HSE06 run on O_i near the SiO2/Si-strained Si0.5Ge0.5(001) interface, 0.8 Å from interface 2 inside Si0.5Ge0.5, charge-dependent bonding: 2 Si at 0, 2 Si at -2 (remark: one site in one model; a metastable level; the defect moves or rebonds away from this site; its depth differs with its charge; this method missed its lab check) finished: defect transition level (-1/-2) above E_V of Si0.5Ge0.5 = 0.71 eV, depth of the (-1/-2) level below the Si0.5Ge0.5 conduction band minimum = 0.03 eV, -1/-2 CTL referenced to the VBM of amorphous SiO2 = 5.32 eV, E_CBM(a-SiO2) − ε(-1/-2) = 2.15 eV